DFT results

Compound, Symmetry, System, Method, Remark, E_surf [J m-2]
(100) Ag₂SiSe₃ surface, "Cmc2₁, #36", 18.0 Å slab, SevenNet-l3i5 (machine-learned potential), -, 0.06
(001) BiInSe₃ surface, "Pnma, #62", 13.5 Å slab, DFT-HSE06, -, 0.05
(112̄0) ZrCuSn surface, "P6₃mc, #186", 4.4 Å slab, MACE-MPA-0 (machine-learned potential), -, 1.17
(110) In₂GaAs₃ surface, "C222₁, #20", 11.3 Å slab, DFT-r2SCAN, doubtful: it includes the strain energy of another functional's geometry, 0.91
(101̄1) Ir₃Rh₃Pt surface, "R3̄, #148", 11.2 Å slab, r2SCAN+SOC, doubtful: it includes the strain energy of another functional's geometry, 2.72
(100) B₅P₂AsSb₂ surface, "C2, #5", 15.3 Å slab, DFT-HSE06, doubtful: it includes the strain energy of another functional's geometry, 1.99
(100) SrMgGe surface, "Pnma, #62", 3.9 Å slab, SCAN, doubtful: it includes the strain energy of another functional's geometry, 0.92
(100) HfNb₂CN₂ surface, "I4mm, #107", 9.4 Å slab, PET-OMAD-S (machine-learned potential), -, 2.89
(010) InGa₄NAs₄ surface, "Cm, #8", 3.9 Å slab, DFT-PBEsol, -, 0.43
(010) ScPb₂BiO₆ surface, "P2₁/c, #14", 8.8 Å slab, DFT (LDA), doubtful: it includes the strain energy of another functional's geometry, 1.06
RbO2F2, C2/m, "(100) surface, 13.3 Å film", DFT-PBEsol, -, -0.03
YPdGa2, Cmcm, "(010) surface, 5.0 Å film", DFT-r2SCAN, -, 1.24
(100) Li₂TlAsS₄ surface, "I4̄2m, #121", 6.6 Å slab, PET-MAD-S 1.6 (machine-learned potential), -, 0.26
(010) Mn₃ReO₆ surface, "P2₁/c, #14", 10.5 Å slab, DFT-r2SCAN, not the ground state; doubtful, 0.69
(101) MnFe₂Al₃ surface, "P4/mmm, #123", 5.4 Å slab, PBEsol+SOC, -, 2.46
(0001) VRh₃ surface, "P6₃/mmc, #194", 10.7 Å slab, DFT-r2SCAN, -, 2.52
(101̄1) Ti₃In₂ surface, "R3̄m, #166", 11.7 Å slab, MACE-MPA-0 (machine-learned potential), -, 1.27
(110) Ti₂Ta₂NbRu₅ surface, "P4/mmm, #123", 8.6 Å slab, DFT-PBEsol, -, 2.63
(010) Zr₂CoNi surface, "P2₁/m, #11", 6.0 Å slab, DFT-PBEsol, -, 2.14
(110) RhSn₄ surface, "I4₁/acd, #142", 4.4 Å slab, DFT-HSE06, doubtful: it includes the strain energy of another functional's geometry, 0.71
(101̄0) SrPd₂In surface, "P6₃/mmc, #194", 4.0 Å slab, DFT-r2SCAN, -, 1.12
(101̄0) YZrP₂ surface, "R3̄m, #166", 8.8 Å slab, DFT-PBEsol, -, 2.01
(101̄0) LaIr surface, "P6₃/mmc, #194", 15.4 Å slab, PET-OMAD-S (machine-learned potential), -, 0.95
(100) ThTlTe₂Br surface, "P2₁/m, #11", 9.1 Å slab, DFT-PBEsol, -, 0.07
NaHgSe, C2/m, "(010) surface, 13.4 Å film", DFT-PBEsol, -, 0.23
(100) VHfTaO₆ surface, "P4₂nm, #102", 9.5 Å slab, CHGNet 0.3.0 (machine-learned potential), -, 0.88
Hf2ZrC2N, P3m1, "(11-20) surface, 4.9 Å film", DFT-HSE06, doubtful: it includes the strain energy of another functional's geometry, 3.79
(010) La₂NiAgZn surface, "P2₁/m, #11", 4.5 Å slab, PET-OMat-S (machine-learned potential), -, 0.85
(010) Mg₂Ir₃Zn₃ surface, "Amm2, #38", 5.9 Å slab, MACE-MPA-0 (machine-learned potential), -, 1.35
(112̄0) Ru₅Ni₃ surface, "P6̄m2, #187", 5.3 Å slab, SevenNet-0 (machine-learned potential), -, 2.62
(101̄0) Mg₄AuZn₃ surface, "R3̄m, #166", 6.6 Å slab, BEEF-vdW, doubtful: it includes the strain energy of another functional's geometry, 0.85
(110) Ti₃V₂N₄ surface, "C2/m, #12", 11.1 Å slab, HSE12s, doubtful: it includes the strain energy of another functional's geometry, 3.14